According to HSE06@PBE, a sheet of GaS (on the lattice of GaSe) has an ionization potential of 6.55 eV.
At the DFT (r2SCAN) level, a sheet of MoSe2 shows an ionization potential of 5.58 eV.
At the revPBE+SOC level, a sheet of Sb2Se2Te (+1.5% biaxial strain in its plane) (remark: doubtful) shows an ionization potential of 5.36 eV.
According to PBE+D3(BJ)+U, a freestanding sheet of ZnSn5O6 (remark: doubtful) has an ionization potential of 5.09 eV.
At the DFT (PBE) level, a freestanding sheet of Cd2SbI (remark: doubtful) shows an ionization potential of 4.03 eV.
According to optB86b-vdW, a freestanding sheet of HfZrS2Se2 has an ionization potential of 5.97 eV.
At the DFT (r2SCAN) level, a freestanding sheet of SnSSe (uniaxially strained in-plane by +1.5%, normal to a shortest lattice vector, remaining dimensions unchanged) (remark: doubtful) shows an ionization potential of 6.73 eV.
At the DFT (PBEsol) level, a freestanding sheet of molybdenum(IV) sulfide (uniaxially strained by +3% along a shortest lattice vector) shows an ionization potential of 5.96 eV.
At the DFT (r2SCAN) level, a freestanding sheet of YSbTe2Se (remark: doubtful) shows an ionization potential of 6.25 eV.
According to DFT (PBE), a freestanding sheet of Hf6S10TeSe (in-plane strain: +1%, biaxial) has an ionization potential of 5.78 eV.
At the PBE0@PBE level, a freestanding sheet of yttrium(III) chloride (lattice parameters set to InCl3 values) shows an ionization potential of 9.58 eV.
According to DFT (PBE), a freestanding sheet of Sc2Ge2Se5 (in-plane strain: -1%, biaxial) has an ionization potential of 5.59 eV.
According to HSE06@PBE, a sheet of CdI2 has an ionization potential of 6.85 eV.
According to DFT (PBEsol), a freestanding sheet of antimony(III) sulfide (uniaxially strained by +1.2% along a shortest lattice vector) has an ionization potential of 5.82 eV.
At the DFT (PBE) level, a freestanding sheet of SnPtS4 shows an ionization potential of 6.07 eV.
At the DFT (r2SCAN) level, a freestanding sheet of CaH2O2 (in-plane strain: -3%, biaxial) shows an ionization potential of 5.16 eV.
At the hybrid DFT (HSE06) level, a freestanding sheet of SnGeRhVTe6 (in-plane strain: +4.8%, biaxial) (remark: doubtful) shows an ionization potential of 5.74 eV.
At the DFT (PBE) level, a freestanding sheet of Sc2SSe2 shows an ionization potential of 6.36 eV.
According to DFT (LDA), a freestanding sheet of Ge4Te3Se has an ionization potential of 4.62 eV.
According to DFT (PBEsol), a sheet of PtAsF (+1.5% uniaxial strain in its plane, at right angles to a shortest lattice vector) (remark: doubtful) has an ionization potential of 6.06 eV.
At the DFT (PBEsol) level, a sheet of ZrSnS2Se2 (+1% biaxial strain in its plane) shows an ionization potential of 6.32 eV.
At the DFT (PBEsol) level, a freestanding sheet of GeSc2SeTe3 (remark: doubtful) shows an ionization potential of 4.79 eV.
At the DFT (PBE) level, a freestanding sheet of Sn2GeSe6 shows an ionization potential of 6.13 eV.
At the DFT (r2SCAN) level, a freestanding sheet of CrGaS2Cl2 (remark: doubtful) shows an ionization potential of 6.58 eV.
According to DFT (PBEsol), a sheet of Ga4TeSeS2 (+2% biaxial strain in its plane) (remark: doubtful) has an ionization potential of 5.86 eV.
According to DFT (PBEsol), a freestanding sheet of GST124 has an ionization potential of 4.88 eV.
At the DFT (r2SCAN) level, a sheet of WTe2 shows an ionization potential of 4.87 eV.
According to DFT (LDA), a freestanding sheet of WMoS2Se2 has an ionization potential of 5.66 eV.
At the DFT (PBE) level, a freestanding sheet of Hf2TiSe6 (+1% in-plane uniaxial strain perpendicular to the shortest lattice vector) shows an ionization potential of 5.21 eV.
According to optB88-vdW, a sheet of SnPtSe4 (+2.25% biaxial strain in its plane) has an ionization potential of 5.83 eV.
According to DFT (PBE), a sheet of VS2 (on the lattice of TaS2) has an ionization potential of 5.95 eV.
At the DFT (PBE) level, a freestanding sheet of hafnium nitride iodide (in-plane strain: +2%, biaxial) shows an ionization potential of 5.35 eV.